First-principles data

When a (010) slab of Zr$_6$FeCo$_5$ in No. 65 (t$_{film}$ = 20.0 Å) is calculated with BEEF-vdW, the magnetic moment is 0.28 μB per atom.
When V$_2$Pd$_3$Au$_3$ in No. 69 is calculated with r2SCAN, the magnetic moment is 0.66 μB per atom.